Calculated properties

Calculations on atomic F adsorbed on Ru(0001) precovered with 5.9 I per nm² (1.02 nm² cell) with rev-vdW-DF2 (remark: this method missed its lab check on clean surfaces) yield an adsorption energy (negative if bound) of -4.33 eV and a change in adsorption energy from the clean surface (positive if weaker) of -0.05 eV. With ωB97M-V//r2SCAN+rVV10, we obtain for AlMe2Cl adsorbed on Si(100)-(2×1), with one OH and one H on each dimer, and every OH on the same side of the row (coverage 0.85 per nm², intact) (remark: not checked against measurements; counts from the monomer, though the vapour can be largely dimers) an adsorption energy (negative if bound) of -1.66 eV. With rev-vdW-DF2//r2SCAN+rVV10, we obtain for CoCp2 adsorbed on α-cristobalite SiO2(101) with 2.4 OSiMe3 and 2.4 OH per nm² (coverage 0.61 per nm², intact) (remark: not checked against measurements; distant slab atoms move, so it may depend on the cell's size; one of several forms of this termination) an adsorption energy (negative if bound) of -0.40 eV. Calculations on AlMe2Cl adsorbed on hydroxylated monoclinic ZrO2(001), with 7.5 bridging OH per nm² (coverage 0.93 per nm², intact) with ωB97M-V//r2SCAN+rVV10 (remark: not checked against measurements; counts from the monomer, though the vapour can be largely dimers) yield an adsorption energy (negative if bound) of -2.27 eV. With RPBE-D3//r2SCAN+rVV10, we obtain for Ru(EtCp)2 adsorbed on fluorinated α-Al2O3(0001), with 15.3 bridging F per nm² (coverage 0.73 per nm², intact) (remark: not checked against measurements) an adsorption energy (negative if bound) of -0.65 eV. Calculations on AlH3(N(CH3)3) adsorbed on Al/Co-terminated CoAl(110) with r2SCAN+rVV10//rev-vdW-DF2 (remark: the same calculation in rev-vdW-DF2 missed its lab check; the slab's lower magnetic state isn't used) yield an adsorption energy (negative if bound) of -3.92 eV and a formation energy (against Al(s), CH4(g), NH3(g) and H2(g)) of -0.99 eV. With rev-vdW-DF2, we obtain for InCl3 adsorbed on bare Ir(111) (coverage 0.98 per nm², intact) (remark: the same calculation in r2SCAN+rVV10 missed its lab check; counts from the monomer, though the vapour can be largely dimers; at best metastable, as a reacted form is lower in r2SCAN+rVV10) an adsorption energy (negative if bound) of -2.51 eV. With HSE06-D3//r2SCAN+rVV10, we obtain for SiH3(NiPr2) adsorbed on the clean p(2×2) Si0.5Ge0.5(100) surface with buckled dimers (coverage 0.82 per nm², intact) (remark: the same calculation in r2SCAN+rVV10 missed its lab check; one random arrangement of the alloy) an adsorption energy (negative if bound) of -1.26 eV. With RPBE//rev-vdW-DF2, we obtain for Mo(CH2CHCH2)Cp(CO)2 adsorbed on Mo(110) precovered with 1.1 (Cp) per nm² (1.75 nm² cell) (remark: the same calculation in rev-vdW-DF2 missed its lab check on clean surfaces; it may split as it lands) an adsorption energy (negative if bound) of -2.16 eV and a change in adsorption energy from the clean surface (positive if weaker) of 0.17 eV. With RPBE//rev-vdW-DF2, we obtain for the C2H4 adsorbate on the NiAl(110) slab with mixed Al–Ni termination and a pre-existing adlayer of 4.3 CN units per nm² (0.94 nm² cell) (remark: the same calculation in rev-vdW-DF2 missed its lab check on clean surfaces; the search may have missed a lower arrangement of the layer) an adsorption energy (negative if bound) of 0.10 eV and a change in adsorption energy from the clean surface (positive if weaker) of -0.01 eV. With vdW-DF2, we obtain for trifluoroacetylacetone (enol) adsorbed on bare CoSi2(111), ending in a Si-Co-Si trilayer (coverage 0.91 per nm², intact) (remark: not checked against measurements; distant slab atoms move, so it may depend on the cell's size) an adsorption energy (negative if bound) of -0.52 eV. With HSE06-D3//r2SCAN+rVV10, we obtain for Ti(OiPr)4 adsorbed on β-Si3N4(0001) with 6.0 OH and 6.0 NH per nm² (coverage 0.67 per nm², intact) (remark: not checked against measurements; the surface is metastable, as it has a lower form) an adsorption energy (negative if bound) of -1.38 eV. Calculations on BH3 on the (0001) surface of cobalt with rev-vdW-DF2 (remark: this method missed its lab check) yield an adsorption energy (negative if bound) of -2.33 eV. Calculations on TiCl4 on aminated monoclinic-phase HfO2(001), 3.8 μ₂-NH2 and 3.8 μ₂-OH per nm² (coverage 0.95 per nm², intact) with r2SCAN+rVV10 (remark: not checked against measurements; the surface is metastable, as it has a lower form) yield an adsorption energy (negative if bound) of -1.92 eV. With HSE06-D3//r2SCAN+rVV10, we obtain for O2 on bare hex-La2O3(0001) (coverage 0.83 per nm², intact) (remark: not checked against measurements) an adsorption energy (negative if bound) of -0.14 eV. Calculations on ZnEt2 adsorbed on a free monolayer of MoS2, with one top S in 16 missing (coverage 0.72 per nm², intact) with r2SCAN+rVV10 (remark: not checked against measurements) yield an adsorption energy (negative if bound) of -0.61 eV. Calculations on SiHBr3/HfSi(210) (Si termination, lattice parameters b < c < a) with optB88-vdW//rev-vdW-DF2 (remark: the same calculation in rev-vdW-DF2 missed its lab check; some starts fell apart, so it may be short-lived) yield an adsorption energy (negative if bound) of -2.04 eV and a formation energy (against HBr(g), SiH4(g) and H2(g)) of -4.40 eV. Calculations on atomic Cl adsorbed on fluorinated anatase TiO2(001), with 4.7 terminal F per nm² (coverage 0.78 per nm²) with RPBE-D3//r2SCAN+rVV10 (remark: not checked against measurements; distant slab atoms move, so it may depend on the cell's size; the real surface's reconstruction is left out) yield an adsorption energy (negative if bound) of -0.43 eV and an adsorption energy (against half a free Cl2 molecule) of 0.86 eV. Calculations on N2H4 on the (110) surface of tungsten with RPBE//rev-vdW-DF2 (remark: the same calculation in rev-vdW-DF2 missed its lab check) yield an adsorption energy (negative if bound) of -1.03 eV and a formation energy (against NH3(g) and H2(g)) of 0.98 eV. With HSE06-D3//r2SCAN+rVV10, we obtain for HCl adsorbed on GaN(10-10), with one NH2 on each top Ga and one H on each top N (coverage 1.01 per nm², intact) (remark: not checked against measurements; at best metastable, as a reacted form is lower in r2SCAN+rVV10) an adsorption energy (negative if bound) of -0.21 eV. With HSE06-D3//r2SCAN+rVV10, we obtain for SiHCl3 on F-terminated wurtzite ZnO(10-10), 11.9 F per nm² (coverage 0.75 per nm², intact) (remark: not checked against measurements; the surface is metastable, as it has a lower form; at best metastable, as a reacted form is lower in r2SCAN+rVV10) an adsorption energy (negative if bound) of -0.54 eV. Calculations on dimethylaminotrimethylsilane (DMATMS) inhibitor on uncovered Cu(111) (coverage 1.14 per nm², intact) with vdW-DF2 (remark: the same calculation in r2SCAN+rVV10 missed its lab check) yield an adsorption energy (negative if bound) of -0.58 eV.